Simulation summary

Compound & Space group & System & Functional & Result \\
\hline
BaCuGaP2 & I-4m2, No. 119 & uniaxially strained by +1% along [100] & SevenNet-0 (machine-learned potential) & energy relative to the unstrained structure 0.450 meV per atom; applied uniaxial stress (σ > 0 for tension) 0.668 GPa \\
VSnSe4 & - & sheet, +1.5% biaxial strain in its plane & PET-OMat-S (machine-learned potential) & energy relative to the unstrained structure 3.692 meV per atom; average in-plane stress σ_2D (+ tensile, − compressive) 0.956 N/m \\
In4Te2SeS & P3m1 & -1% uniaxial strain along [11-20] & PBE+D3 & energy relative to the unstrained structure 0.474 meV per atom; applied uniaxial stress (σ > 0 for tension) -0.489 GPa \\
ThCr2Si2-type BaNi2As2 & - & uniaxially strained by -1.2% along [110] & MACE-MPA-0 (machine-learned potential) & energy relative to the unstrained structure 0.389 meV per atom; applied uniaxial stress (σ > 0 for tension) -0.516 GPa \\